Computed values

r2SCAN+rVV10 predicts that Cs2Nb3Tc3S6 (Pm) has a bulk modulus of 38 GPa.
r2SCAN+rVV10 predicts that K1 Mn2 Na1 O4 (Pmmn) has a density of 4.16 g/cm³ and a cohesive energy of 4.60 eV/atom.
r2SCAN predicts that H6 Li2 Rh1 (Fm3̄m) has a formation energy of -0.12 eV per atom.
r2SCAN gives Cu₂GeS₃ (copper germanium sulphide) (P3₁) a formation energy of -0.41 eV per atom. As measured, Cu2GeS3 (Cc) has a formation enthalpy of -0.3691 eV/atom (298 K, EMF).